Q: What does RPBE//r²SCAN+rVV10 give for the reaction N(g) → N(surface) on initially bare Ir(100), after adsorbing 6.8 N per nm² (1.18 nm² cell) (remark: r2SCAN+rVV10 missed its lab check)?
A: The mean reaction energy between zero coverage and this coverage is -4.86 eV.

Task: estimate the ωB97X-D3(BJ) result for gaseous Ru(SiCl3)Cl3.
Answer: electric dipole magnitude 1.21 D

Q: What does ωB97M-V/SMD//B3LYP-D4 give for HF2⁻-induced splitting of GeH(SiH3)2-OH (SiGe model cluster) at its Ge–O bond under aqueous conditions (3 additional explicit H₂O, etchant at 1 mol L⁻¹, associative reaction path) (remark: this method missed its lab check)?
A: The gas-phase electronic contribution to the activation free energy at 25 °C is -17.9 kJ/mol, the implicit-solvent correction to the activation free energy at 25 °C is 13.6 kJ/mol, the vibrational zero-point term in the activation Gibbs energy at T = 25 °C is -3.0 kJ/mol, the thermal enthalpy contribution to the Gibbs free energy of activation at 25 °C is 1.1 kJ/mol and the −TΔ‡S (25 °C) is 50.0 kJ/mol.

Q: What does HSE06 on r²SCAN+rVV10 geometries give for the antipolar Pbca phase of HfO2 with Y and W substituted on 12.5% and 6.25% of the cation sites, respectively (fully relaxed, single Hf26Y4W2O64 SQS) (remark: not checked against measurements)?
A: The calculated VBM–CBM gap (counting any defect levels) is 3.75 eV.

Task: estimate the binary-encounter-Bethe (BEB) theory on Hartree-Fock orbitals with an ωB97M-V threshold result for gaseous Sn(OH)4 (name: tetrahydroxotin) (remark: this method missed its lab check).
Answer: maximum total electron-impact ionization cross section 9.73 Å²

Q: What does binary-encounter-Bethe (BEB) theory on Hartree-Fock orbitals with an ωB97M-V threshold give for gaseous Se(NH2)(NEt2) (name: amido(diethylamido)selenium) (remark: not checked against measurements)?
A: The electron-impact TICS at 70 eV is 19.2 Å², the electron-impact TICS at 100 eV is 18.6 Å², the electron-impact TICS at 200 eV is 14.7 Å², the electron-impact TICS at 500 eV is 8.56 Å² and the electron-impact TICS at 1000 eV is 5.18 Å².

Task: estimate the rev-vdW-DF2 result for an ordered monolayer of the amine C12H27N (R-NH2 → RNH2*, R = dodecyl) on adsorbate-free ZrN(100) (grafting density 3.18 molecules/nm², 1 per simulation cell) (remark: this kind of calculation missed its lab check).
Answer: z_max(molecules) − z_max(uncoated surface), excluding H atoms 10.5 angstrom

Q: What does r2SCAN give for hexagonal beryllium monoxide in P6_3mc (B4 structure, fully relaxed (pure) shear in the (10-10)[-12-10] system)?
A: The change in volume when sheared to 1.4% strain is 0.0 %, the change in volume when sheared to 3.5% strain is 0.0 %, the change in volume when sheared to 7% strain is 0.0 %, the change in volume when sheared to 10.5% strain is 0.1 %, the change in volume when sheared to 14% strain is 0.1 % and the change in volume when sheared to 17.5% strain is 0.1 %.

Task: estimate the r²SCAN+rVV10 result for GaN, layered hexagonal, buckling suppressed by constraint, cation-site dopants Be (4.17%) and Hf (4.17%) (fully relaxed, single Ga44Be2Hf2N48 SQS).
Answer: effective coordination number of N 3.4 and average bond length of N 1.927 angstrom

Task: estimate the ωB97M(2) with measured sublimation enthalpies and rev-vdW-DF2's formation energy of the solid result for the reaction Co(iPr-amd)2(g) + 2 SiH3CH3(g) → CoSi2(s) + 2 CH3CH(CH3)NCCH2(g) + 2 CH3CN(g) + 2 C2H4(g) + 7 H2(g) (iPr-amd: N,N'-diisopropylacetamidinate) (remark: the same calculation in ωB97M-V missed its lab check).
Answer: heat of reaction at 298 K (ΔH) 6.21 eV

Task: estimate the harmonic transition-state theory on optB88-vdW//rev-vdW-DF2 result for CpRh(COD)* + O* -> CpRh(cyclo[CCH2CH2CHCHCH2CH2CH])* + OH* on rhodium(100) (cod: 1,5-cyclooctadiene) (remark: the same calculation in rev-vdW-DF2 missed its lab check on barriers).
Answer: log10 of the forward rate constant in s⁻¹ at 200 °C, per site at unit coverages -0.8, log10 of the forward rate constant in s⁻¹ at 300 °C, per site at unit coverages 1.5 and log10 of the forward rate constant in s⁻¹ at 400 °C, per site at unit coverages 3.2

Q: What does HSE06 give for interstitial N paired with a Zr substitutional on Al in wurtzite aluminium nitride (most stable geometry for each charge state) (remark: it may have changed its form; not checked against measurements)?
A: The change in defect formation energy at -1.5% volumetric strain under hydrostatic deformation, charge state +1, Fermi level at the VBM is 359 meV and the formation energy at -2% (001) biaxial strain relative to the unstrained crystal, charge state +1, Fermi level at the valence band maximum is 815 meV.

Q: What does HSE06 ΔSCF give for an O atom (bonded to 3 Zr at 2.08 to 2.18 Å; 2.6 Å from the defect's centre; 4.5 Å into the amorphous ZrO2 from the other interface) at an O vacancy (charge 0; 5.5 Å into the amorphous ZrO2 from the interface) in a stack of all-amorphous ZrO2-on-Al2O3 stack (remark: atoms' shifts narrowly missed their lab check; one small model of the interface)?
A: The EB − ⟨EB⟩ for O 1s (average taken inside the amorphous ZrO2 without the defect) is -0.17 eV.

Task: estimate the r2SCAN result for diffusion of the pair of substitutional Cu and a vacancy on Ru sites in bulk CsCl-type RuAl (remark: not checked against measurements).
Answer: activation energy for migration 2.27 eV

Task: estimate the result of a collision-limit estimate on PBE0-D3(BJ) for the gas-phase reaction Ga(SiCl3)Cl2 → GaCl2 + SiCl3 (remark: not checked against measurements).
Answer: log10 of an upper bound on the high-pressure rate constant in s⁻¹ at 400 °C -1.5

Q: What does transition-state theory on ωB97M-V//r²SCAN+rVV10 give for the ligand transfer F* + AlCl3 → Cl* + AlFCl2, which hands Cl to a top Si atom (originally bonded to 3 O and 1 F) on amorphous-phase SiO2, θ(F) = 4.1 nm⁻² (1.45 nm² supercell) (remark: r2SCAN+rVV10 missed its lab check on barriers; a higher saddle may lie on the way; one patch of a glass that a learned potential made; the products lie above the transition state; the surface is metastable, as it has a lower form)?
A: The common logarithm of the reaction frequency per free site in s⁻¹ at 150 °C, gas supplied at 1 Torr is -2.4, the common logarithm of the reaction frequency per free site in s⁻¹ at 250 °C, gas supplied at 1 Torr is -1.8, the common logarithm of the reaction frequency per free site in s⁻¹ at 350 °C, gas supplied at 1 Torr is -1.3, the log10 k (k in s⁻¹) at 150 °C, starting from the adsorbed state is -0.8, the log10 k (k in s⁻¹) at 250 °C, starting from the adsorbed state is 1.7 and the log10 k (k in s⁻¹) at 350 °C, starting from the adsorbed state is 3.4.

Q: What does r²SCAN+rVV10 give for the band of the bend of OH bonded to two Al and Mo (mixed with the bend of OH bonded to two Al; the 4th highest in wavenumber of 4 such; one mode per cell) at the reacting site after the step O-H* + MoOCl4 → O-MoOCl3* + HCl on hydroxylated (0001) surface of α-Al2O3 at a bridging OH coverage of 15.3 nm⁻² (1.4 nm² surface cell) (remark: the product may have lower forms; less sure, as it couples to atoms that were held)?
A: The contrib. of named motion to band is 41 %.

Q: What does DD-r²SCAN give for an interstitial Fe atom paired with substitutional B in diamond cubic elemental silicon (spin state with total moment 4 μB for defect charge +1 and 3 μB for defect charge 0)?
A: The mass-weighted structural difference ΔQ = (Σ mi ΔR_i²)^½ between charge states +1 and 0 is 1.20 amu^½ Å and the largest single-atom relaxation between charge states +1 and 0 is 0.10 angstrom.

Q: What does r2SCAN give for O on P's site next to Sn on In's site in zinc-blende InP in F-43m (in its lowest form at each charge) (remark: the pair may not be bound)?
A: The relaxation volume at charge +2, Fermi level at the top of the valence band is -7.5 Å3, the relaxation volume of the defect with charge +2, electron chemical potential at the CBM is 19.9 Å3, the minimum dE_f/dε over defect orientations for biaxial tensile strain in the (001) plane, q = +2, EF at the VBM is 16 meV/%, the upper bound over defect orientations of the formation energy change per unit tensile biaxial strain in the (001) plane, charge +2, Fermi level at VBM is 35 meV/%, the strain sensitivity of the defect formation energy under [110] uniaxial tensile stress, signed minimum over orientations (q = +2, Fermi level at VBM) is -17 meV/% and the maximum strain derivative of the defect formation energy over orientations, uniaxial tension along [110], charge state +2, Fermi level at the VBM is 40 meV/%.

Task: estimate the RPBE on r²SCAN+rVV10 geometries result for a hexagonal wurtzite AlN(0001) slab between the Ti-terminated (111) surfaces of two TiN electrodes shorted together (8 cation planes thick, rock-salt TiN strained to fit the film, abrupt single-domain model, with 1 N added for each outermost cation at its top interface, polarized toward the top interface) (remark: not checked against measurements).
Answer: Ez in the film (+z along the out-of-plane polarization) 4.9 MV/cm

Q: What does HSE06 give for Ag on Sn's site in rutile SnO2 in P42/mnm (charge 0, spin 1/2, about C2h symmetry, nucleus: Sn with 6 O at 2.02 to 2.07 Å, 3.74 Å from the atom with the most spin, mean of 2 alike) (remark: the isotropic part lacks core polarization)?
A: The smallest-magnitude ¹¹⁹Sn A-tensor principal component is 75.7 MHz, the intermediate-magnitude principal component of the tin-119 hyperfine interaction is 87.7 MHz and the largest-magnitude principal value of the ¹¹⁹Sn hyperfine tensor is 89.2 MHz.

Q: What does r2SCAN give for an extra Ag atom in fluorosilicate glass (SiOF) with 7% F (charge +1, mean over cells) (remark: not checked against measurements; the glass is a bond-switching model)?
A: The Em (10 Å, from lowest-energy site) is 0.52 eV.

Q: What does HSE06 give for a Si-on-C antisite defect paired with a Cl substitutional on C in 4H-carborundum (4H polytype, charge +2, spin 1/2, on the hexagonal site of C and the quasi-cubic site of C, about Cs symmetry, nucleus: Si with 4 Si at 2.13 to 2.17 Å, part of the defect, 3.41 Å from the atom with the most spin)?
A: The spin density integrated over the atom's Voronoi cell is 0.000 electrons.

Q: What does DD-PBE0 on r²SCAN+rVV10 geometries give for Y/Al co-doped BaTiO3 perovskite (3 Y replacing Ba and 3 Al replacing Ti per 8 f.u.) (one SQS supercell relaxed to zero stress, P1 symmetry) (remark: not checked against measurements)?
A: The calculated VBM–CBM gap is 3.79 eV.

Q: What does r²SCAN + harmonic transition-state theory give for N_i diffusion in hexagonal vanadium disilicide in P6_222 (transport along [001], the axis of lowest mobility) (remark: not checked against measurements)?
A: The common logarithm of the diffusion constant in m² s⁻¹ at 100 °C is -19.7, the common logarithm of the diffusion constant in m² s⁻¹ at 400 °C is -13.5, the common logarithm of the diffusion constant in m² s⁻¹ at 800 °C is -10.7, the effective activation energy of diffusivity, −kB d(ln D)/d(1/T), at 400 °C is 1.02 eV and the log10 of the diffusion pre-exponential factor D0 (m²/s) at 400 °C is -5.9.

Q: What does RPBE on rescaled rev-vdW-DF2 geometries give for inward diffusion of S at the Ru(10-10) surface (1.4 S atoms/nm², from its most stable site on the surface to that 2.15 to 4.3 Å deep) (remark: not checked against measurements; the saddle leads to a state with a displaced host atom)?
A: The effective barrier for the overall process, ZPE not included is 6.32 eV.

Q: What does r²SCAN ΔSCF on HSE06 geometries give for a Ga atom (bonded to 3 N at 1.87 to 1.88 Å; 0.0 Å from the defect's centre; 1.2 Å into the GaN from the interface at the Ga face (0001) of GaN) at a Ga dangling bond (backed by three N) (charge +1; 1.2 Å into the GaN from the interface at the Ga face (0001) of GaN) in a stack of HfO2/GaN(0001) stack (remark: atoms' shifts narrowly missed their lab check; one small model of the interface)?
A: The ΔEB(Ga 2p) with respect to the mean EB inside the GaN without the defect is 1.29 eV.

Q: What does r²SCAN+rVV10 give for a neutral O atom on P's site in H-covered GaP(001)-2×2 (one H on each dimer, 1.18 nm² cell) (remark: includes a rearrangement of the surface; the dopant has lost some of that site's bonds)?
A: The mean length of the O atom's bonds to the host (in the top atomic layer (a covered site)) is 2.02 Å, the mean length of the O atom's bonds to the host (in the top atomic layer (a threefold site next to one anion)) is 1.82 Å and the average O bond length to host neighbours, 5th atomic layer is 1.96 angstrom.

Task: estimate the r²SCAN ΔSCF result for the nearest metal to an H on metal at an O vacancy holding one H (charge +1) in non-crystalline In–Ga–Zn oxide with [In]:[Ga]:[Zn] = 10:1:1 (remark: not checked against measurements; a learned potential made the glass; without the cell's charged background, about 0.2 eV higher per unit of positive charge; some sites aren't minima in HSE06).
Answer: Ga 2p BE shift vs. the defect-free film's Ga mean (average of 6 Ga sites) 0.18 eV, minimum Ga 2p core-level shift (CLS) across 6 Ga sites, referenced to the mean Ga binding energy in the defect-free film -0.05 eV and Ga 2p core-level binding energy shift relative to the Ga average in the defect-free film (maximum over 6 sites where the atom is Ga) 0.70 eV

Q: What does r²SCAN+rVV10 give for the reaction SbH3(g) → SbH2* + H* (dissociative adsorption; SbH2 goes to the Ge adatom and H to the Ge rest atom) at an adatom and the nearest rest atom (bare Ge and bare Ge) on clean Ge(111)-2x2, adatom model (1.66 nm² supercell)?
A: The zero-point energy correction to the activation energy from the adsorbed state is -0.05 eV, the ZPE correction to the apparent activation barrier, measured from the separated reactants is -0.04 eV, the zero-point vibrational contribution to ΔE_ads in the pre-reaction state is 0.01 eV and the ΔE_ZPE of the product state, referenced to the separated reactants is 0.06 eV.

Task: estimate the r2SCAN result for P-doped SnO2 (P42/mnm, 2.08% of Sn sites substituted, 5.7×10²⁰ cm⁻³) (regularly spaced neutral dopants, constrained to the pristine r2SCAN cell, no SO coupling) (remark: the same calculation in HSE06 missed its lab check).
Answer: Fermi energy referenced to the VBM 2.524 eV, blue shift of the absorption edge 0.866 eV, electron Drude effective mass 0.342 mₑ and plasma energy Ep without background dielectric screening 1.52 eV

Task: estimate the RPBE//rev-vdW-DF2 result for Mo(C6H6)2(NH3)* → Mo(C6H6)2* + NH3* on the Mo/N-terminated β-Mo2N(001) surface (remark: this method puts whole depositions too far uphill; an adsorbate's ring lies on the surface, and has nearly left its metal; an adsorbed state has a lower form, perhaps behind a barrier; the program warned about an electronic state).
Answer: ΔEr (each adsorbed species calculated separately) 0.94 eV